amorphous In-Zn oxide (In:Zn = 1:3), Zn atom (bonded to 4 O; to 5 O without the defect; 2.65 Å from the defect) at an O vacancy with one H 3.9 Å away (charge -1; as H on metal; the missing O was bonded to 1 In and 3 Zn; the metals nearest to the vacant site are Zn at 1.5 Å, Zn at 1.7 Å, Zn at 1.8 Å, Zn at 2.6 Å and Zn at 2.9 Å)
functional: r²SCAN
remark: not checked against measurements; a learned potential made the glass; metals trap two of the electrons, and in HSE06 such forms are almost never as stable as charge +1; without the cell's charged background, about 0.2 eV higher per unit of positive charge; with the core hole its sign may differ
initial-state Zn 1s core-level shift (CLS) from the mean Zn binding energy in the defect-free film: -0.16 eV
Zn 1s BE shift (initial state only, same atom, defective minus pristine): 0.06 eV

a-Ga-Zn-O (cation ratio Ga:Zn = 1:5), Zn atom (bonded to 4 O; 3.03 Å from the defect) at interstitial H (charge +1; as a hydroxyl; nearest metals Ga at 2.5 Å, Zn at 2.6 Å, Zn at 2.9 Å, Zn at 2.9 Å and Zn at 3.0 Å)
functional: r²SCAN
remark: not checked against measurements; a learned potential made the glass; without the cell's charged background, about 0.2 eV higher per unit of positive charge; with the core hole its sign may differ
initial-state Zn 1s core-level shift (CLS) from the mean Zn binding energy in the defect-free film: 0.08 eV
Zn 1s BE shift (initial state only, same atom, defective minus pristine): 0.10 eV